Within r²SCAN, NiPtGa (Pnma, orthorhombic) is found to have a principal EFG component Vzz at the Ni site of 1.30 ×10²¹ V/m², an EFG asymmetry (Ni) of 0.73, an abs(CQ) for Ni of 5.07 MHz, a position of the highest-frequency peak in the nickel NQR spectrum of 2.75 MHz, a principal EFG component Vzz at the Ga site of 4.30 ×10²¹ V/m² and an EFG asymmetry (Ga) of 0.14.
Mg₂Rh₄GaGe (P4/mmm, tetragonal) was studied in r²SCAN, where its principal EFG component Vzz at the Ge site equals 0.27 ×10²¹ V/m², its EFG asymmetry (Ge) equals 0.00, its abs(CQ) for Ge equals 1.27 MHz and its position of the highest-frequency peak in the germanium NQR spectrum equals 0.212 MHz.
Ti3Rh4In (Pmma) was studied in r²SCAN, where its R at λ = 450 nm equals 52 %, its R at λ = 550 nm equals 48 %, its R at λ = 633 nm equals 45 % and its R at λ = 650 nm equals 45 %.
perovskite CaRhO₃ was studied in r²SCAN, where its ħω_p equals 1.66 eV, its square root of the mean-square Fermi velocity equals 1.84 ×10⁵ m/s, its interconnect figure of merit ρλ equals 37.0 ×10⁻¹⁶ Ω m², its minimum plasma energy ħω_p equals 1.57 eV, its ωp,max equals 1.71 eV and its electrical resistivity times electron mean free path (ρ·λ) for transport along the best axis equals 34.2 ×10⁻¹⁶ Ω m².
Within r²SCAN+rVV10, SrLaAsTe (R3m, rhombohedral) is found to have an average electron effective mass of 0.38 m_e.
Sr₂YbReO₆ (Fm-3m, cubic) was studied in r²SCAN, where its volumetric mass density equals 7.56 g cm⁻³.
LaCo₂SbN (Cmcm, orthorhombic) was studied in r²SCAN, where its shear modulus μ equals 61.2 GPa, its Young's modulus of elasticity equals 157 GPa, its Poisson ratio equals 0.28, its volumetric mass density equals 8.01 g cm⁻³, its K equals 117 GPa and its A^U equals 0.33.
Within r²SCAN, PtAuGa2 (Pmc21) is found to have a B0 of 126 GPa.